| Compound | Space group | Case | Method | Result |
|---|---|---|---|---|
| La$_{2}$AlSi | Amm2, No. 38 | (010) plane strained biaxially by -4.5% | optB88-vdW | density of states N(E) averaged over approximately E$_{F}$ ± 0.2 eV 0.712 states/eV per atom; E$_{strain}$ 36.98 meV per atom; mean in-plane stress σ$_{∥}$ (positive = tensile) -4.961 GPa |
| Ta5Ni | Cmmm | - | WC | density of states N(E) averaged over approximately E$_{F}$ ± 0.2 eV 0.956 states/eV per atom |